- Ti4P3 (space group I-43d), S incorporated on the P sublattice (SP), 1 in 12: BLYP (remark: doubtful: it includes the strain energy of another functional's geometry) substitution energy E_sub 0.09 eV
- Rh5Sn3 (space group Cmmm): GAM density of electronic states g(E) within roughly 0.4 eV on either side of the Fermi level 0.605 states/eV per atom
- Pt2ZnSi2 (space group C2/m), Ge incorporated on the Si sublattice (GeSi), 12.5% Ge: DFT-r2SCAN unit cell dimension a 5.506 Å, b-axis lattice constant 6.855 Å, c-axis lattice parameter 4.516 Å, average bond length at the dopant site (7 nearest neighbors) 2.596 Å, per-atom volume change ΔV/V0 0.948 %
- KCuS (space group Pnma), I incorporated on the S sublattice (IS), 1 in 8: DFT-PBEsol substitution energy E_sub 1.79 eV
- In5Ga3P3As5 (space group Pmm2), neutral As monovacancy (VAs) (site 4 of 4), 32-atom cell: DFT-HSE06 (remark: doubtful: the moment doesn't fit the electron count, so bands are partly filled on this k-mesh) calculated largest eigenvalue gap in the neighborhood of the Fermi level 0.562 eV, calculated HOMO-LUMO gap 0.000 eV, net spin magnetic moment per cell 0.500 μB, highest spin magnetic moment among all atomic sites 0.062 μB
- La2Pd4As3P (space group P-4m2), neutral Pd monovacancy (VPd) (site 2 of 3), 40-atom cell: r²SCAN+D3(BJ)-ATM density of electronic states g(E) within roughly 0.4 eV on either side of the Fermi level 0.371 states/eV per atom
- PdAu12Ag3 (space group P4/mmm), neutral Au vacancy (site 5 of 5), 32-atom cell, from the pure elements: DFT-PBEsol energy of formation 0.70 eV
- ZrTi5C6 (space group C2/m), N incorporated on the C sublattice (NC) (site 1 of 2), 1 in 18: DFT-HSE06 substitution energy E_sub -2.14 eV